Computed values

The (110) surface of TaCoNiAl (F-43m) (8.3 Å film) was studied in SevenNet-l3i5 (machine-learned potential), where its surface energy equals 1.7 J/m2. ZnNiHfMg (F-43m) was studied in PBEsol+DMFT, where its calculated band gap equals 0.0 eV.